First-principles data

Crystal, Symmetry, Case, Theory, Electronic DOS in a window of about ±0.4 eV centered on the Fermi energy [states/eV per atom]
palladium boride Pd₂B, Pnnm, "Au atom occupying a Pd lattice site, 1 in 16", OFR2, 0.264